Simulation summary

DFT-LDA run on tetragonal CoCuSn4 in P4/mmm, Fe at the Cu position, 1-in-4 replacement finished: density of states within about 0.4 eV of the Fermi level = 0.546 states/eV per atom
B3PW91 run on trigonal BaInCrF6 in P3m1, Hg at the In position, 1-in-6 replacement finished: computed widest gap near the Fermi level = 2.504 eV, computed gap between filled and empty levels = 1.614 eV, largest spin moment on one atom = 2.848 μB
SG4 run on rhombohedral Hf2ZnC in R-3m, (11-20) slab, 6.5 Å slab (remark: doubtful: it includes the strain energy of another functional's geometry) finished: surface energy = 2.54 J/m²
HSE run on ScPdIn2, (001) film, about 11 Å thick (on the ordered crystal's own axes), with Mg for the outermost In finished: computed band gap = 0.00 eV
HSE run on orthorhombic TiHf2NbO8 in Cmm2, neutral Hf-site vacancy (site 1 of 2), 24-atom supercell finished: density of states within about 0.4 eV of the Fermi level = 0.026 states/eV per atom, spin polarisation near the Fermi level = -73.52 %, net spin moment of the cell = 2 μB, largest spin moment on one atom = 0.847 μB
GGA-PBEsol run on Co2PtNi in I4/mmm finished: longitudinal speed of sound in a polycrystal = 5.481 km/s, transverse speed of sound in a polycrystal = 2.950 km/s, elastic Debye temperature = 431.8 K
r²SCAN run on Cr2B in Fddd, (010) surface, 7.3 Å film finished: surface energy = 3.78 J/m²
HSE run on CdZnTe2 in P1 finished: computed widest gap near the Fermi level = 1.800 eV, computed gap between filled and empty levels = 1.800 eV
HSE run on tetragonal YScInAl in P4mm finished: density of states within about 0.4 eV of the Fermi level = 0.445 states/eV per atom
r²SCAN run on YHfCu4 in P4/mmm, Ag substituting for Cu (10-fold site), 6.25% Ag finished: density of states within about 0.4 eV of the Fermi level = 0.355 states/eV per atom
r²SCAN run on monoclinic Pb4SnSTe4 in C2/m, neutral Te-site vacancy (next to 3 Pb and 3 Sn), 30-atom supercell, elemental reference states finished: formation energy = 2.25 eV
DFT-LDA run on tetragonal CaCoF4 in I41/a (remark: doubtful: it includes the strain energy of another functional's geometry) finished: formation energy = -2.93 eV per atom
DFT-LDA run on tetragonal Cu3FeS4 in I-42m, Ga at the Fe position, 1-in-4 replacement finished: density of states within about 0.4 eV of the Fermi level = 0.639 states/eV per atom, spin polarisation near the Fermi level = 16.18 %, net spin moment of the cell = 7.937 μB, largest spin moment on one atom = 2.680 μB
PET-OMat-S (machine-learned potential) run on orthorhombic Ca2Ir2Ni in Immm finished: bulk modulus = 97 GPa
HSE run on rhombohedral LaIrAs2 in R-3m, (11-20) slab, 6.1 Å slab finished: computed band gap = 0.00 eV
GGA-PBEsol run on rhombohedral BiFeAl2O6 in R3, neutral O-site vacancy (4-fold site), 40-atom supercell (remark: not the ground state) finished: computed widest gap near the Fermi level = 0.781 eV, computed gap between filled and empty levels = 0.000 eV
r2SCAN+D3(BJ) run on trigonal Zr3Se2Te4 in P-3m1, neutral Zr-site vacancy (next to 6 Te), 36-atom supercell finished: density of states within about 0.4 eV of the Fermi level = 0.351 states/eV per atom
GGA-PBEsol run on BaCrO4 in I41/amd, (110) surface, 11.1 Å film finished: ionization potential = 6.83 eV
MACE-MPA-0 (machine-learned potential) run on tetragonal Zr4Mn in I4/m finished: volume = 20.5 Å³ per atom
HSEsol run on tetragonal YScGa in P4/nmm, (1 0 0) slab, 10.6 Å slab finished: work function = 2.91 eV
GGA-PBEsol run on tetragonal SrCa2Zn2 in I4/mmm finished: density of states within about 0.2 eV of the Fermi level = 0.987 states/eV per atom
PBEsol+SOC run on orthorhombic OsRuAl4 in Pmc21 finished: density of states within about 0.4 eV of the Fermi level = 0.384 states/eV per atom
MACE-MPA-0 (machine-learned potential) run on Sr3AlO in Pm-3m, Cl substituting for O, 1 in 8 finished: substitution energy = 2.96 eV
HSE run on LaIn2BiSe4 in P2/m, neutral Se vacancy (next to 2 Bi, 3 In and 1 La), 32-atom cell, from the pure elements (remark: doubtful: it includes the strain energy of another functional's geometry) finished: formation energy = 2.17 eV